Simulation summary

HSE06 run on Hf2SbAsBi2 (P4mm) finished: cell volume per atom = 24.8 Å3/atom
TASK run on ordered Mg0.5Cd0.5Te (P-4m2), +3% biaxial strain in the (001) plane finished: computed minimum direct band gap = 2.661 eV
PBEsol run on HfTeH2 (R3m) (remark: doubtful: the gap is so narrow that the bands may be crossed or inverted) finished: computed bandgap energy = 0.13 eV
PBEsol run on SrZn2InSi (C2) finished: cell volume per atom = 20.7 Å3/atom
PBEsol run on HfZrCO (P4/mmm) finished: cell volume per atom = 12.0 Å3/atom
PBEsol run on GaAl2NP2 (P3m1) finished: bulk modulus B = 103 GPa
AM05 run on KBeSb (P-6m2) finished: effective mass of electrons = 0.43 m₀
DD-PBE0 run on HfSiO4 (P-42_1m) finished: computed minimum direct band gap = 5.546 eV